First-principles data

## rhombohedral TiSTe in #166
PET-OMAD-S (machine-learned potential) results
remark: doubtful: it includes the strain energy of another functional's geometry
formation energy: -1.05 eV/atom

## triclinic Na₃Pb₂Cl₈ in #2
GGA-PBEsol results
formation energy: -1.35 eV/atom

## monoclinic Na₂PuCl₆ in #12
r²SCAN results
remark: doubtful: the run may have ended in a false, metastable or unconverged electronic or spin state
formation energy: -2.07 eV/atom

## tetragonal PtRhNiAl₃ in #139
OFR2 results
formation energy: -0.88 eV/atom

## orthorhombic Ti₆O in #65
WC results
remark: doubtful: it includes the strain energy of another functional's geometry
formation energy: -0.87 eV/atom

## cubic KNa₂Sb in #225
MS0 results
formation energy: -0.47 eV/atom

## orthorhombic ordered Cs₁.₅Rb₀.₅CaH₄ in #38
HSE results
formation energy: -0.37 eV/atom

## triclinic ordered In₀.₂₅Al₀.₇₅Sb₀.₅As₀.₅ in #1
LDA results
remark: doubtful: it includes the strain energy of another functional's geometry
formation energy: -0.26 eV/atom

## orthorhombic CrFe₄Al₆ in #71
MACE-MPA-0 (machine-learned potential) results
formation energy: -0.21 eV/atom

## monoclinic Ca₂Pd₃Sb₂ in #12
PET-MAD-S 1.6 (machine-learned potential) results
formation energy: -0.84 eV/atom

## trigonal NbW₂ in #164
MACE-MPA-0 (machine-learned potential) results
formation energy: -0.07 eV/atom

## monoclinic Mg₂CdTe₃ in #9
LDA results
remark: doubtful: it includes the strain energy of another functional's geometry
formation energy: -0.66 eV/atom

## orthorhombic NiSn₂ in #62
HSE results
remark: doubtful: it includes the strain energy of another functional's geometry
formation energy: -0.12 eV/atom

## cubic ordered FeCo₂Si₀.₂₅Ge₀.₇₅ in #221
PET-OMat-S (machine-learned potential) results
formation energy: -0.22 eV/atom

## Pb5SnS6 in P2/m
r²SCAN results
formation energy: -0.63 eV/atom

## monoclinic Sc₃IrRhCu in #12
GGA-PBEsol results
formation energy: -0.77 eV/atom